Simulation summary

PBEsol+SOC run on MnNiS4 (Imma) (remark: not the ground state) finished: mean density of states in a window of roughly ±0.4 eV centred on EF = 0.423 states/eV per atom, highest spin moment of any atom = 2.741 μB, maximum on-site orbital magnetic moment (absolute value) = 0.003 μB